First-principles data

According to DFT (PBE), rhombohedral CuAl3 (R-3m) (+1% biaxial strain in the (11-20) plane) (remark: doubtful) has a strain normal to the (11-20) plane of -1.040 %.